Calculated properties

## C₈H₅BrN₄ (P1̄), at 3 GPa
r2SCAN+D3(BJ) results
volume: 9.7 A^3/atom